Simulation summary

formula & symmetry & system & method & remark & relative change in the (0001) interplanar spacing [%] \\
\hline
molybdenum mononitride (MoN) & No. 194 & (0001)-plane biaxial strain: -2% & PBE & - & 1.050 \\
MoW2 & No. 164 & (0001)-plane biaxial strain: +3% & PBEsol & - & -2.243 \\
alpha-quartz silica & No. 152 & (0001)-plane biaxial strain: -1% & PBEsol & - & 0.189 \\
GeSc4Te7 & No. 164 & (0001)-plane biaxial strain: -0.8% & rev-vdW-DF2 & - & 0.522 \\
Ti2TaAlC2 & P63/mmc & -3.6% biaxial strain in the (0001) plane & PBEsol & - & 2.466 \\
PbCdSe2 & R-3m & +1.5% biaxial strain in the (0001) plane & r2SCAN & - & -1.473 \\
Cu3Se2Te & No. 156 & (0001)-plane biaxial strain: +3% & PBEsol & doubtful & -1.677 \\
wurtzite indium nitride & No. 186 & (0001)-plane biaxial strain: +2% & PBEsol & - & -1.626 \\
ScGe2SbTe5 & No. 156 & (0001)-plane biaxial strain: -3% & rev-vdW-DF2 & - & 2.425 \\
WTaSe2Te2 & No. 156 & (0001)-plane biaxial strain: +0.75% & PBE+D3(BJ) & - & -0.478 \\
Co3Fe3Si2 & No. 160 & (0001)-plane biaxial strain: -1.5% & PBEsol & - & 0.993 \\
4H-Ge & P63/mmc & -1% biaxial strain in the (0001) plane & PBEsol & - & 0.413 \\
delafossite AgInO2 & R-3m & +1% biaxial strain in the (0001) plane & PBEsol & - & -0.572 \\
HfN & P63/mmc & -1% biaxial strain in the (0001) plane & PBE & - & 0.460 \\
B5N4P & No. 160 & (0001)-plane biaxial strain: -3% & PBE & - & 1.535 \\
Mg5Hg3S4Se4 & R3m & -1.5% biaxial strain in the (0001) plane & PBE & - & 1.216 \\